| crystal | system | method | remark | result |
|---|---|---|---|---|
| β-Si3N4(0001) terminated by 6.0 NH2 and 6.0 NH per nm², dosed with 5.3 HCl per nm² | one impact of a neutral 25 eV Ar atom, incidence along the normal, b = 1.22 Å to H at height 4.1 Å above the top and b = 0.33 Å to H at height 3.1 Å above the top, aimed 0.1 Å from the highest Si atom, slab at 0 K, depths referenced to the host's highest atom, positive below, negative above | r²SCAN molecular dynamics | the total energy wasn't well conserved; one trajectory, not a mean | kinetic energy of the substrate at t = 312.3 fs 6.94 eV; kinetic energy of the substrate at t = 352.5 fs 5.80 eV |
| GaN(0001) at an Cl coverage of 3/4 relative to the outermost Ga atoms | one impact of a neutral 25 eV Kr atom, normal impact, in-plane distance from the aim point 1.42 Å for Cl (height 1.8 Å) and 0.16 Å for Ga (depth 0.1 Å), sample at 0 K, depths referenced to the topmost host atom, negative outward | r²SCAN molecular dynamics | one trajectory, not a mean | kinetic energy of the substrate at t = 66.5 fs 10.36 eV; kinetic energy of the substrate at t = 145.1 fs 8.84 eV; kinetic energy of the substrate at t = 209.7 fs 9.51 eV; kinetic energy of the substrate at t = 285.5 fs 8.53 eV; kinetic energy of the substrate at t = 330.4 fs 7.57 eV; kinetic energy of the substrate at t = 372.5 fs 7.09 eV |
| (2×1)-reconstructed Si0.5Ge0.5(100) surface with every dimer atom capped by a single Cl | one impact of a neutral 35 eV Ar atom, normal incidence, aimed 0.1 Å from the highest atom (Cl), path passing 0.10 Å from Cl 2.0 Å above the top and 0.75 Å from Ge at the top, slab at 0 K, depth below the host's highest atom (negative above) | r²SCAN molecular dynamics | one trajectory, not a mean | kinetic energy of the substrate at t = 1 fs 0.00 eV; kinetic energy of the substrate at t = 6 fs 0.00 eV; kinetic energy of the substrate at t = 11 fs 0.01 eV; kinetic energy of the substrate at t = 16.2 fs 0.43 eV; kinetic energy of the substrate at t = 21.4 fs 6.49 eV; kinetic energy of the substrate at t = 25.9 fs 17.60 eV |
| freestanding graphene | one impact of a neutral 25 eV Cl atom, normal incidence, impact parameters 1.10 and 1.11 Å to two top-layer C atoms, slab at 0 K, depth measured from the topmost host atom, positive inward | r²SCAN molecular dynamics | one trajectory, not a mean | kinetic energy of the substrate at t = 52.9 fs 9.82 eV; kinetic energy of the substrate at t = 73 fs 12.97 eV; kinetic energy of the substrate at t = 90 fs 11.53 eV; kinetic energy of the substrate at t = 131.9 fs 13.04 eV |
| adsorbate-free Pt(111) | one impact of a neutral 4 eV Xe atom, incidence angle 45° from the surface normal, impact parameters 1.61 and 0.84 Å to two top-layer Pt atoms, slab at 0 K, depth measured from the topmost host atom, positive inward | r²SCAN molecular dynamics | one trajectory, not a mean | kinetic energy of the substrate at t = 1.3 fs 0.00 eV; kinetic energy of the substrate at t = 27.2 fs 0.00 eV; kinetic energy of the substrate at t = 53.7 fs 0.00 eV; kinetic energy of the substrate at t = 80.1 fs 0.00 eV; kinetic energy of the substrate at t = 107.1 fs 0.01 eV; kinetic energy of the substrate at t = 130.4 fs 0.21 eV |
| partially Cl-substituted H–Si(111), one H per top Si atom before 5.2 H→Cl exchanges per nm² | one impact of a neutral 25 eV Ar atom, incident along the surface normal, aim point 0.1 Å from the topmost Si, trajectory 0.10 Å from H (1.5 Å above the top) and 0.10 Å from a top Si, T = 0 K, depth measured down from the topmost host atom (negative above) | r²SCAN molecular dynamics | one trajectory, not a mean | kinetic energy of the substrate at t = 349.8 fs 1.86 eV |
| bare W(110) | one impact of a neutral 25 eV Ne atom, incident along the normal, on a line that passes 0.87 Å from W at the top and 0.84 Å from W 2.1 Å below the top, slab at 0 K, depths below the host's highest atom, negative above it | r²SCAN molecular dynamics | one trajectory, not a mean | kinetic energy of the substrate at t = 107.9 fs 1.81 eV; kinetic energy of the substrate at t = 233.9 fs 2.40 eV |
| WSe2 monolayer | one impact of a neutral 25 eV Xe atom, incidence 0° from the normal, target 0.1 Å from the outermost W, straight path 1.84 Å and 1.87 Å from two Se atoms at the top, T_slab = 0 K, depth counted down from the host's highest atom, negative above | r²SCAN molecular dynamics | one trajectory, not a mean | kinetic energy of the substrate at t = 1.3 fs 0.00 eV; kinetic energy of the substrate at t = 11.6 fs 0.00 eV; kinetic energy of the substrate at t = 22.3 fs 0.01 eV; kinetic energy of the substrate at t = 33.5 fs 0.11 eV; kinetic energy of the substrate at t = 46.2 fs 1.32 eV; kinetic energy of the substrate at t = 52.7 fs 3.03 eV |